antipolar orthorhombic Pbca ZrO2 with a gallium cation fraction of 6.25% and a compensating oxygen-vacancy concentration of 1.56% of O sites, clamped to the polar phase's (111) plane at +1% biaxial strain, in its own lowest orientation, one quasi-random Zr30Ga2O63 cell | LDA (remark: not checked against measurements) | smallest of the three pseudocubic lattice parameters: 4.998 Å | intermediate-length cell edge in the pseudocubic setting: 5.050 Å | long-axis lattice parameter of the pseudocubic cell: 5.209 Å
La,F-codoped t-Hf0.5Zr0.5O2 (P42/nmc) with 12.5% La on the cation sublattice and 6.25% F on the anion sublattice, stress-free, one quasi-random Hf14Zr14La4O60F4 cell | HSE06 (remark: not checked against measurements; the tetragonal cell is distorted, and is tetragonal only on average) | smallest of the three pseudocubic lattice parameters: 5.203 Å | intermediate-length cell edge in the pseudocubic setting: 5.213 Å | long-axis lattice parameter of the pseudocubic cell: 5.236 Å
polar orthorhombic (Pca21) ZrO2 with In on 6.25% of the cation sites and compensating vacancies on 1.56% of the O sites, clamped to the polar phase's (111) plane at -2% biaxial strain, in its own lowest orientation, one quasi-random Zr30In2O63 cell | r2SCAN+rVV10 (remark: not checked against measurements) | smallest of the three pseudocubic lattice parameters: 5.043 Å | intermediate-length cell edge in the pseudocubic setting: 5.062 Å | long-axis lattice parameter of the pseudocubic cell: 5.231 Å
Pca2₁ HfO2 with 6.25% Sr on cation sites, compensated by vacancies on 3.12% of O sites, clamped to the polar phase's (001) plane at +2% biaxial strain, in its own lowest orientation, one quasi-random Hf30Sr2O62 cell | GGA-PBEsol (remark: not checked against measurements) | smallest of the three pseudocubic lattice parameters: 4.976 Å | intermediate-length cell edge in the pseudocubic setting: 5.123 Å | long-axis lattice parameter of the pseudocubic cell: 5.359 Å
polar o-Hf0.5Zr0.5O2 with 12.5% of the cations replaced by Ce, clamped to the polar phase's (111) plane at +2% biaxial strain, in its own lowest orientation, one quasi-random Hf14Zr14Ce4O64 cell | r²SCAN (remark: not checked against measurements) | smallest of the three pseudocubic lattice parameters: 5.150 Å | intermediate-length cell edge in the pseudocubic setting: 5.172 Å | long-axis lattice parameter of the pseudocubic cell: 5.351 Å
monoclinic (P21/c) Hf0.5Zr0.5O2 with Al on 6.25% of cation sites and F on 3.12% of anion sites, stress-free, one quasi-random Hf15Zr15Al2O62F2 cell | r²SCAN (remark: not checked against measurements) | smallest of the three pseudocubic lattice parameters: 5.124 Å | intermediate-length cell edge in the pseudocubic setting: 5.154 Å | long-axis lattice parameter of the pseudocubic cell: 5.334 Å
Al/Ta co-doped orthorhombic Pbcn HfO2 with 6.25% Al and 6.25% Ta on the cation sites, clamped to the polar phase's (001) plane at -2% biaxial strain, in its own lowest orientation, one quasi-random Hf28Al2Ta2O64 cell | GGA-PBEsol (remark: not checked against measurements) | smallest of the three pseudocubic lattice parameters: 4.881 Å | intermediate-length cell edge in the pseudocubic setting: 5.125 Å | long-axis lattice parameter of the pseudocubic cell: 5.677 Å
Al,Cl-codoped t-ZrO2 (P42/nmc) with 6.25% Al on the cation sublattice and 3.12% Cl on the anion sublattice, stress-free, one quasi-random Zr30Al2O62Cl2 cell | GGA-PBEsol (remark: not checked against measurements) | smallest of the three pseudocubic lattice parameters: 5.087 Å | intermediate-length cell edge in the pseudocubic setting: 5.092 Å | long-axis lattice parameter of the pseudocubic cell: 5.224 Å
polar orthorhombic (Pca21) HfO2 with Sc on 12.5% of the cation sites and compensating vacancies on 3.12% of the O sites, clamped to the polar phase's (111) plane at +2% biaxial strain, in its own lowest orientation, one quasi-random Hf28Sc4O62 cell | r²SCAN (remark: not checked against measurements) | smallest of the three pseudocubic lattice parameters: 5.072 Å | intermediate-length cell edge in the pseudocubic setting: 5.109 Å | long-axis lattice parameter of the pseudocubic cell: 5.261 Å
tetragonal (P42/nmc) Hf0.25Zr0.75O2 with Al on 6.25% of the cation sites and compensating vacancies on 1.56% of the O sites, stress-free, one quasi-random Zr23Hf7Al2O63 cell | GGA-PBEsol (remark: not checked against measurements) | smallest of the three pseudocubic lattice parameters: 5.048 Å | intermediate-length cell edge in the pseudocubic setting: 5.048 Å | long-axis lattice parameter of the pseudocubic cell: 5.169 Å
nitrogen-substituted ZrO2 in the antipolar orthorhombic Pbca structure (3.12% of anion sites substituted, compensating vacancies on 1.56% of oxygen sites), clamped to the polar phase's (111) plane at +2% biaxial strain, in its own lowest orientation, Zr32O61N2 cell | r²SCAN (remark: not checked against measurements) | smallest of the three pseudocubic lattice parameters: 5.100 Å | intermediate-length cell edge in the pseudocubic setting: 5.162 Å | long-axis lattice parameter of the pseudocubic cell: 5.309 Å
Ho-doped orthorhombic Pbcn HfO2 with 6.25% of cation sites doped and charge-compensating O vacancies on 1.56% of O sites, stress-free, one quasi-random Hf30Ho2O63 cell | GGA-PBEsol (remark: not checked against measurements) | smallest of the three pseudocubic lattice parameters: 4.952 Å | intermediate-length cell edge in the pseudocubic setting: 5.202 Å | long-axis lattice parameter of the pseudocubic cell: 5.667 Å
antipolar HfO2 (orthorhombic, Pbca, No. 61) with site occupancies of 3.12% Y (cation) and 1.56% H (anion), stress-free, one quasi-random Hf31YO63H cell | r2SCAN+rVV10 (remark: not checked against measurements) | smallest of the three pseudocubic lattice parameters: 4.999 Å | intermediate-length cell edge in the pseudocubic setting: 5.058 Å | long-axis lattice parameter of the pseudocubic cell: 5.224 Å
La+P co-substituted HfO2 with the tetragonal P42/nmc structure (cation-site fractions: 6.25% La, 6.25% P), stress-free, one quasi-random Hf28La2P2O64 cell | HSE06 (remark: not checked against measurements; the tetragonal cell is distorted, and is tetragonal only on average) | smallest of the three pseudocubic lattice parameters: 5.114 Å | intermediate-length cell edge in the pseudocubic setting: 5.123 Å | long-axis lattice parameter of the pseudocubic cell: 5.207 Å
Mg/W co-substituted Hf0.5Zr0.5O2 (monoclinic, P21/c) with cation fractions of 6.25% and 6.25%, respectively, stress-free, one quasi-random Hf14Zr14Mg2W2O64 cell | r²SCAN (remark: not checked against measurements) | smallest of the three pseudocubic lattice parameters: 5.118 Å | intermediate-length cell edge in the pseudocubic setting: 5.176 Å | long-axis lattice parameter of the pseudocubic cell: 5.300 Å
Ca/Ta co-substituted ZrO2 (monoclinic, P21/c) with cation fractions of 6.25% and 12.5%, respectively, stress-free, one quasi-random Zr26Ta4Ca2O64 cell | r²SCAN (remark: not checked against measurements) | smallest of the three pseudocubic lattice parameters: 5.149 Å | intermediate-length cell edge in the pseudocubic setting: 5.219 Å | long-axis lattice parameter of the pseudocubic cell: 5.318 Å